First-principles data

Formula, Symmetry, Method, Remark, E_form [eV per atom]
AlGa2P2As, P3m1, r2SCAN, -, -0.57
Zn2Mg2SSeTe2, P4mm, LDA, doubtful: it includes the strain energy of another functional's geometry, -0.64
Sr6CN2S, P4/mmm, PET-MAD-S 1.6 (machine-learned potential), -, -0.52
Mn6AgZnN2, P4/mmm, PBE, doubtful: it includes the strain energy of another functional's geometry, -0.10
TiPdSi2, Pmmm, r2SCAN, -, -0.48
ScInO3, C2/m, r2SCAN, -, -2.79
YLa5O9, R3, PBE, -, -3.41
Ge3Hf3N8, C2, PET-OMat-S (machine-learned potential), -, -0.76
HfNbO4, Pmn21, vdW-DF2, doubtful: it includes the strain energy of another functional's geometry, -3.22
Bi8Se3Te, P3m1, r2SCAN, doubtful: it includes the strain energy of another functional's geometry, -0.14
SnZrHf2O8, Pmm2, PBEsol, -, -3.11
GaInSc2O6, R3, r2SCAN, doubtful: it includes the strain energy of another functional's geometry, -2.89